Formula & Space group & System & Functional & Remark & Result \\
\hline
TiO2 & Fd-3m & +2.25% biaxial strain in the (001) plane, other dimensions held & PET-OMAD-S (machine-learned potential) & - & E_strain 14.06 meV per atom; mean in-plane stress (negative in compression) 3.977 GPa \\
HgZn2SeTe2 & P3m1 & -3.6% biaxial strain in the (0001) plane & GGA-PBEsol & - & E_strain 21.44 meV per atom; mean in-plane stress (negative in compression) -3.442 GPa \\
Ni2PtFe & Pmma & +2.4% strain along [100], no Poisson relaxation & EAM (force field) & - & E_strain 5.434 meV per atom; σ_uniaxial (tensile > 0) 5.978 GPa \\
In4SbBi3 & Pmma & [100], [001] shear strain component = +4.5% & GGA-PBE & doubtful & E_strain 3.274 meV per atom \\
RbMoRuAs2 & I-4m2 & +2.4% uniaxial strain along [110], other dimensions held & PET-OMAD-S (machine-learned potential) & - & E_strain 4.824 meV per atom; σ_uniaxial (tensile > 0) 2.702 GPa \\
Ti8C5 & R-3m & -1% (11-20) biaxial strain & PET-OMat-S (machine-learned potential) & - & E_strain 2.759 meV per atom; mean in-plane stress (negative in compression) -3.611 GPa \\
Sb2Se2Te & R3m & +3% biaxial strain in the (0001) plane, other dimensions held & PBE+D3(BJ) & - & E_strain 16.49 meV per atom; mean in-plane stress (negative in compression) 2.999 GPa \\
ZnMgO2 & P4/mmm & (001) in-plane biaxial strain of +3%, no out-of-plane cell relaxation & rigid-ion Morse (force field) & - & E_strain 19.09 meV per atom; mean in-plane stress (negative in compression) 9.946 GPa \\
MoSSe & P-6m2 & [1-100], [11-20] shear strain component = +5.4% & SevenNet-0+D3(BJ) (machine-learned potential) & - & E_strain 6.607 meV per atom; tangential stress 2.119 GPa \\
vacancy-ordered double perovskite Cs2SnCl6 & Fm-3m & +1.2% biaxial strain in the (001) plane & PET-OMat-S (machine-learned potential) & - & E_strain 0.379 meV per atom; mean in-plane stress (negative in compression) 0.147 GPa \\
SnAu5 & R32 & +1.6% (10-10) biaxial strain & GGA-PBEsol & doubtful & E_strain 3.703 meV per atom \\
Ni3CoSi8 & P4/mmm & [110], [001] shear strain component = +3.38% & GFN1-xTB (tight binding) & doubtful: it relaxed to a cell whose proportions differ from the given one's by over 8% & E_strain 0.853 meV per atom; tangential stress 0.495 GPa \\
Al4CuRu & P4/mmm & -1.5% (110) biaxial strain & PET-OMAD-S (machine-learned potential) & - & E_strain 4.169 meV per atom; mean in-plane stress (negative in compression) -2.917 GPa \\
Ga2TeSe & R-3m & -2% (11-20) biaxial strain & PET-OMat-S (machine-learned potential) & - & E_strain 3.989 meV per atom; mean in-plane stress (negative in compression) -1.382 GPa \\
Al5InN5Sb & P3m1 & +1% (0001) biaxial strain & r²SCAN & - & E_strain 2.762 meV per atom; mean in-plane stress (negative in compression) 3.140 GPa \\
indium mononitride & - & uniaxial strain ε = +1.5% along [1-100] & LDA & - & E_strain 1.738 meV per atom; σ_uniaxial (tensile > 0) 2.389 GPa \\